r2SCAN+rVV10 with HSE06 band edges gives F-43m BeTe(110) on F-43m BeS(110) an E_v(BeTe) - E_v(BeS) of 1.74 eV and an E_c(BeTe) - E_c(BeS) of 0.0484 eV.

r2SCAN+rVV10 gives Ti (10-11) (P63/mmc) grown on Li2S (110) (Fm-3m), coincidence cell 3 a shortest nearest-neighbour distance across the interface of 2.48 Å and an interfacial dipole of 1.59 eV.

r2SCAN gives rhombohedral Cu2Mg11S12 (R-3m, No. 166) an average volume per atom of 17.2 Å³ per atom.

r2SCAN+rVV10 gives MgF2 (100) (P42/mnm) grown on BaTiO3 (100) (P4mm) a work of separation (WoS) of 0.639 J/m², a shortest nearest-neighbour distance across the interface of 1.96 Å and an interfacial dipole of 0.639 eV.

r2SCAN with HSE06 band edges predicts that Ti2AlC on CdS(0001) (remark: this method failed a lab check: a barrier's change between two contacts on one III–V crystal; this method failed a lab check: a barrier's change between two nitrides or other such compounds on Si or Ge) has a Schottky barrier height for electrons of -0.0956 eV and a Schottky barrier height for holes of 2.26 eV.

r2SCAN gives amorphous Ba2Ta2O7 on 4H-SiC (remark: a learned potential made the glass) a density of the insulating layer of 6.06 g/cm³ and a high-frequency dielectric constant of the insulator of 3.25.

HSE06 gives monoclinic TlInO2(OH)2 (Pm, No. 6) a calculated direct band gap of 2.15 eV and a calculated E_g^SOC of 2.13 eV.

r2SCAN+rVV10 with HSE06 band edges gives the MgO (100) (Fm-3m)/CdSe (100) (F-43m) interface, coincidence cell 3 an E_v(MgO) - E_v(CdSe) of -1.63 eV and an E_c(MgO) - E_c(CdSe) of 3.67 eV.

r2SCAN+rVV10 gives In (110) (I4/mmm) grown on ErMg (100) (Pm-3m) a work of separation (WoS) of 2.34 J/m², a shortest nearest-neighbour distance across the interface of 3.03 Å and a work function of In minus that of ErMg of 0.984 eV.

r2SCAN predicts that PbY2TiTa2O12 (P21) has an average volume per atom of 12.3 Å³ per atom.

r2SCAN+rVV10 with HSE06 band edges gives the MgF2 (100) (P42/mnm)/NaF (100) (Fm-3m) interface an E_v(MgF2) - E_v(NaF) of -1.42 eV and an E_c(MgF2) - E_c(NaF) of -0.628 eV.

r2SCAN+rVV10 with HSE06 band edges predicts that a bilayer with In2Se3-oct on top of CdPSe3 (remark: this method failed a lab check: barrier for holes) has an E_v(CdPSe3) - E_v(In2Se3-oct) of 0.630 eV.

r2SCAN gives a-Al2O3 with a Pt3Sb metal gate (remark: a learned potential made the glass) a vacuum work function of the electrode cleaved from the insulator of 4.70 eV and an unrelaxed W_ad of 0.347 J/m².

r2SCAN+rVV10 gives Pd (111) (Fm-3m) grown on YAg (110) (Pm-3m) a work of separation (WoS) of 4.02 J/m², a shortest nearest-neighbour distance across the interface of 2.48 Å and a work function of Pd minus that of YAg of 1.89 eV.

r2SCAN+rVV10 gives P42/mnm IrO2(110) on P-3m1 MgI2(0001) a shortest nearest-neighbour distance across the interface of 2.79 Å and an interfacial dipole of 1.05 eV.

r2SCAN+rVV10 gives Cu3Al (100) (Pmmn) grown on AlGaN2 (010) (Pmc21) [wurtzite (10-10)], coincidence cell 3 a shortest nearest-neighbour distance across the interface of 1.93 Å and an interfacial dipole of 0.484 eV.

r2SCAN+rVV10 with HSE06 band edges gives P63mc ZnO(10-10) on P212121 ZnO2H2(101) an E_v(ZnO) - E_v(ZnO2H2) of 1.23 eV and an E_c(ZnO) - E_c(ZnO2H2) of -1.17 eV.

r2SCAN+rVV10 gives Ni (001) bonded to SiO2 (110) (rutile structure) an interfacial distance of 1.80 Å.

a dielectric-dependent hybrid + spin-orbit coupling predicts that a La0.5Bi0.5LuO3/KTa0.5Sb0.5O3 heterostructure, strained to SrZr0.5Sn0.5O3 (001) (remark: this method failed a lab check: barrier for electrons) has an E_c(KTa0.5Sb0.5O3) - E_c(La0.5Bi0.5LuO3) of -0.626 eV.

r2SCAN+rVV10 predicts that Ag (100) (Fm-3m) grown on CaSnO3 (010) (Pnma) has a shortest nearest-neighbour distance across the interface of 2.28 Å and an interfacial dipole of -0.278 eV.

r2SCAN with HSE06 band edges predicts that the InAs (110)/Zn interface (remark: this method failed a lab check: a barrier's change between two contacts on one III–V crystal; this method failed a lab check: a barrier's change between two nitrides or other such compounds on Si or Ge) has a Schottky barrier height for electrons of -0.238 eV and a Schottky barrier height for holes of 0.487 eV.

r2SCAN+rVV10 with HSE06 band edges gives P42/mnm SnO2(101) on Cmc21 Al4CO4(010) an E_v(SnO2) - E_v(Al4CO4) of -0.399 eV and an E_c(SnO2) - E_c(Al4CO4) of -2.75 eV.

r2SCAN+rVV10 predicts that SrWO4 (001) (I41/a) grown on CaO (100) (Fm-3m) has a work of separation (WoS) of 0.586 J/m², a shortest nearest-neighbour distance across the interface of 2.35 Å and an interfacial dipole of 0.972 eV.

r2SCAN predicts that rhombohedral Y2O3 (R-3c, No. 167) has an E_f of -3.82 eV per atom. In experiments on Y2O3 (C-type, Ia-3), the formation enthalpy is -1905 kJ/mol.

r2SCAN predicts that tetragonal MnB (I41/amd, No. 141) has a shear modulus G of 199 GPa and a Young's modulus of 472 GPa.

r2SCAN+rVV10 with HSE06 band edges gives the HfSe3 (001) (P21/m)/Cu2ZnGeS4 (110) (I-42m) interface an E_v(HfSe3) - E_v(Cu2ZnGeS4) of 0.122 eV and an E_c(HfSe3) - E_c(Cu2ZnGeS4) of -0.713 eV.

r2SCAN gives orthorhombic Sc2TiV5Mo4B8C4 (Cmmm, No. 65) an E_f of -0.69 eV per atom.

a dielectric-dependent hybrid + spin-orbit coupling predicts that a β-Al0.25Ga1.75O3/β-Al1.25Ga0.75O3 heterostructure, strained to β-AlIn0.25Ga0.75O3 (−201) (remark: this method failed a lab check: barrier for holes) has an E_v(β-Al0.25Ga1.75O3) - E_v(β-Al1.25Ga0.75O3) of 0.253 eV.

r2SCAN+rVV10 predicts that Cmcm YSi(010) on I4/mcm CuAl2(110) has a work of separation (WoS) of 2.20 J/m², a shortest nearest-neighbour distance across the interface of 2.63 Å and a work function of YSi minus that of CuAl2 of -1.99 eV.

r2SCAN+rVV10 with HSE06 band edges predicts that the Pt (111)–1L-SnSe2 interface (remark: this method failed a lab check: a barrier's change between two contacts, against spectra) has a Schottky barrier height for electrons of 0.0960 eV and a Schottky barrier height for holes of 1.34 eV.

r2SCAN+rVV10 gives B2F4 (P21/c) a calculated band gap of 5.57 eV.

r2SCAN+rVV10 gives Pd7Se4 (110) (P21212) grown on Cu2ZnGeSe4 (101) (I-42m) a shortest nearest-neighbour distance across the interface of 2.38 Å and an interfacial dipole of -0.0757 eV.